Within strained cells' stresses (r²SCAN), cubic LuAuSi (F-43m, no. 216) (temperature: 300, bands: hse06, carriers: holes, doping: 19) is found to have a P-wave modulus (AMSET input) of 164 GPa.
Within r2SCAN meta-GGA, a (103) slab of tetragonal LaCu4P3 (P4/nmm, no. 129) is found to have a surface energy per unit area of 0.9 J m-2.